Computed values

When F_O in ordered inverse spinel dizinc stannate (P4122, tetragonal) (site 8d, coordination Zn ×3, Sn ×1, d_avg = 2.04 Å) is calculated with HSE, the shortest F–Sn separation, defect charge +1 is 2.13 angstrom and the off-center displacement of F (charge state +1) is 0.13 angstrom.